Simulation summary

Compound; System; Theory; Remark; Reaction energy for chemisorption from the gas, with reaction at the surface (negative = exothermic) [eV]
Co(CO)3(NO) on Si(100)-(2×1) with each dimer atom capped by a single H; coverage 0.85 per nm², reacted: 1 of its O on 1 Si, its N on 1 Si, inserted into a surface bond, and in the surface 1 Si-Si bond opened; RPBE-D3//r2SCAN+rVV10; "not checked against measurements; other products may be lower"; -0.10
CF3 on α-cristobalite SiO2(101) with 2.4 trimethylsiloxy and 2.4 OH groups per nm²; coverage 0.61 per nm², reacted: split into C2H3F2 (with CH3 from the surface, unbound) and F (on Si), 1 C-F bond opened; RPBE-D3//r2SCAN+rVV10; "not checked against measurements; one of several forms of this termination; other products may be lower"; -2.07